According to r2SCAN on HSE06 geometries, a Zn atom occupying a Si lattice site in 3C-SiC (3C polytype, charge -1, spin 1/2, about C3v symmetry, nucleus: Zn with 4 C at 2.01 to 2.19 Å, part of the defect, 2.19 Å from the atom with the most spin) has a quadrupole coupling eQVzz/h of ⁶⁷Zn of 48.3 MHz and a net spin on the atom (in its Voronoi cell) of 0.076 electrons. At the DD-PBE0 on HSE06 geometries level, a Tc atom occupying a Zn lattice site in wurtzite ZnO (charge +1, spin 2, about Cs symmetry, nucleus: Zn with 4 O at 1.95 to 1.96 Å, 3.41 Å from the atom with the most spin, mean of 2 alike) shows a quadrupole coupling eQVzz/h of ⁶⁷Zn of 6.40 MHz and a net spin on the atom (in its Voronoi cell) of 0.010 electrons. At the DD-PBE0 on HSE06 geometries level, a Zn atom occupying a Hf lattice site in ordered Hf0.5Zr0.5O2 in Pc (polar orthorhombic phase, Hf and Zr in alternate (001) planes, charge -1, spin 1/2, about C1 symmetry, nucleus: Zn with 6 O at 2.09 to 2.26 Å, part of the defect, 2.09 Å from the atom with the most spin) (remark: this charge is never the stable one; the sign means little, as η is near 1) shows a quadrupole coupling eQVzz/h of ⁶⁷Zn of -9.96 MHz. At the HSE06 level, a Zn atom occupying an Al lattice site neighboring a Be atom occupying an Al lattice site in wurtzite AlN in P63mc (charge -1, spin 1/2, about Cs symmetry, nucleus: Zn with 4 N at 1.96 to 2.24 Å, part of the defect, 2.24 Å from the atom with the most spin) shows a quadrupole coupling eQVzz/h of ⁶⁷Zn of 50.5 MHz, a field-gradient asymmetry η of 0.11, a net spin on the atom (in its Voronoi cell) of 0.049 electrons, a net s spin on the atom (in its PAW sphere) of -0.010 electrons, a net p spin on the atom (in its PAW sphere) of 0.022 electrons and a net d spin on the atom (in its PAW sphere) of 0.034 electrons. According to r2SCAN on HSE06 geometries, Ca on Ga's site next to Zn on Ga's site in wurtzite GaN in P63mc (charge -1, spin 1/2, about Cs symmetry, nucleus: Zn with 4 N at 2.00 to 2.03 Å, part of the defect, 2.03 Å from the atom with the most spin) has a quadrupole coupling eQVzz/h of ⁶⁷Zn of 13.6 MHz and a net spin on the atom (in its Voronoi cell) of 0.022 electrons. At the DD-PBE0 on HSE06 geometries level, a Zn atom occupying a Sn lattice site in rutile SnO2 in P42/mnm (charge +1, spin 3/2, about Cs symmetry, nucleus: Zn with 3 O at 1.94 to 1.95 Å, part of the defect, 2.36 Å from the atom with the most spin) (remark: a lower, rearranged state exists) shows a quadrupole coupling eQVzz/h of ⁶⁷Zn of 26.9 MHz and a net spin on the atom (in its Voronoi cell) of -0.004 electrons. At the PBEsol on HSE06 geometries level, substitutional Zn in diamond (C) (charge +1, spin 3/2, about Td symmetry, nucleus: Zn with 4 C at 1.82 Å, part of the defect, 1.82 Å from the atom with the most spin) shows a quadrupole coupling eQVzz/h of ⁶⁷Zn of 0.00 MHz and a net spin on the atom (in its Voronoi cell) of 0.330 electrons. According to DD-PBE0 on HSE06 geometries, Mg on In's site next to Zn on In's site in bixbyite In2O3 in Ia-3 (charge -1, spin 1/2, on the In site with 6 O at a mean 2.18 Å and the In site with 6 O at a mean 2.19 Å, about C1 symmetry, nucleus: Zn with 5 O at 2.01 to 2.24 Å, part of the defect, 2.67 Å from the atom with the most spin) (remark: this charge is never the stable one) has a quadrupole coupling eQVzz/h of ⁶⁷Zn of 17.3 MHz and a net spin on the atom (in its Voronoi cell) of 0.002 electrons.